Computed values

[rVV10] Pt5SSe4Te5 (P3m1): density of states within about 0.4 eV of the Fermi level = 0.407 states/eV per atom
[r²SCAN] Fe3 Mn2 Ni3 (P4mm, No. 99): density of states within about 0.4 eV of the Fermi level = 0.624 states/eV per atom, spin polarisation near the Fermi level = -48.71 %, largest spin moment on one atom = 3.644 μB
[HSE06] Br1 F2 K3 (Immm, No. 71), (100) facet, d_slab = 10.7 Å: ionization potential = 5.63 eV
[MACE-MPA-0 (machine-learned potential)] Sc4RuCo (I422): formation energy = -0.33 eV per atom